Calculated properties

ωB97M-V/SMD//B3LYP-D4 gives the oxidation of the Ge–Ge bond in the Ge model cluster GeH₂(GeH₃)-GeH₃ by aqueous H₂SO₅ (microsolvated by 3 additional waters, 1 M etchant with its components preassociated, oxidation in a single step) (remark: this method missed its lab check; B3LYP-D4 and ωB97M-V disagree, so the saddle may be misplaced; probably too high, as this functional overestimates saddles with a long O-O bond; ωB97M-V's barriers for Ge and SiGe are far above those from measured etch rates) an activation free energy at 25 °C (largest rise from the reactants or any earlier minimum) of 146.9 kJ mol⁻¹ and a log10 of the per-bond transition state theory rate in s⁻¹ at 25 °C with 1 M preformed etchant complex of -12.9.
r2SCAN-D4/SMD//B3LYP-D4 predicts that the attack of aqueous HF on Si(GeH₃)(SiH₃)(OH)–H (molecular model of SiGe) with Si–H bond rupture (1 M etchant, 3 more waters treated explicitly, associative channel) (remark: this method missed its lab check) has an activation free energy at 25 °C (largest rise from the reactants or any earlier minimum) of 53.1 kJ mol⁻¹ and a decadic logarithm of the Eyring–Polanyi rate per bond in s⁻¹ at 25 °C with etchant at 1 mol dm⁻³ of 3.5.
ωB97M-V/SMD//B3LYP-D4 gives Si–Si bond scission in Si(SiH₃)₂(OH)-SiH₃ (Si cluster model) by aqueous F⁻ in the presence of NH₄⁺ (3 extra waters included explicitly, relative to the preassociated etchant at 1 M, direct path without adduct, other than the lowest found) (remark: this method missed its lab check; rough, as a constrained structure stands in for a saddle) an activation free energy at 25 °C (largest rise from the reactants or any earlier minimum) of 72.2 kJ mol⁻¹.
PBE0-D3(BJ)/SMD//B3LYP-D4 predicts that the aqueous cleavage of the Si-N bond of Si(NH2)3-NH2 (a cluster model of silicon nitride) by water (helped by NH4⁺) (1 M etchant, 3 more waters treated explicitly, associative channel) (remark: this method missed its lab check; ωB97M-V's Si-N barriers are far below those from measured etch rates) has an activation free energy at 25 °C (largest rise from the reactants or any earlier minimum) of 41.5 kJ mol⁻¹ and a decadic logarithm of the Eyring–Polanyi rate per bond in s⁻¹ at 25 °C with etchant at 1 mol dm⁻³ of 5.5.
LC-ωPBE-D3(BJ)/SMD//B3LYP-D4 predicts that the aqueous cleavage of the Si-Br bond of SiH3-Br by F⁻ (3 further explicit waters, etchant at 1 mol/L, associative path) (remark: this method missed its lab check; rough, as its top isn't a saddle) has an activation free energy at 25 °C (largest rise from the reactants or any earlier minimum) of 30.8 kJ mol⁻¹ and a decadic logarithm of the Eyring–Polanyi rate per bond in s⁻¹ at 25 °C with etchant at 1 mol dm⁻³ of 7.4.
ωB97M-V/SMD//B3LYP-D4 predicts that the aqueous cleavage of the Mo-O bond of MoO2(OH)-OMoO2OH (a cluster model of MoO3) by HO2⁻ (keeping its O-O bond) (3 further explicit waters, etchant at 1 mol/L, a path on which the metal first binds the new group) (remark: this method missed its lab check; the vibrations don't confirm a saddle; the metal has fewer neighbors than in many solids, so may react far more easily than its film; the metal may hold too few waters; ωB97M-V's barriers on metals are below measured ones; forms with a further bridge, which can be much lower, were left out) has an activation free energy at 25 °C (largest rise from the reactants or any earlier minimum) of 49.7 kJ mol⁻¹ and a decadic logarithm of the Eyring–Polanyi rate per bond in s⁻¹ at 25 °C with etchant at 1 mol dm⁻³ of 4.1.
ωB97M-V/C-PCM//B3LYP-D4 gives the aqueous cleavage of the Si-Si bond of SiH2(OH)-Si(SiH3)(GeH3)2 (a cluster model of SiGe) by water (3 further explicit waters, in pure water, a second alternative to the lowest path found, associative path) (remark: this method missed its lab check; the vibrations don't confirm a saddle) an activation free energy at 25 °C (largest rise from the reactants or any earlier minimum) of 98.6 kJ mol⁻¹.
ωB97M-V/SMD//B3LYP-D4 gives the aqueous cleavage of the Si-O bond of SiF2-O in the ring SiF2O(SiH2O)2 (a cluster model of strained SiO2) by acid hydrolysis with H3O⁺ (microsolvated by 3 extra waters, 1 mol/L etchant, associative route, not the most favorable path found) (remark: this method missed its lab check; probably too high, as the hydronium must stay beside the bond) an activation free energy at 25 °C (largest rise from the reactants or any earlier minimum) of 81.8 kJ mol⁻¹.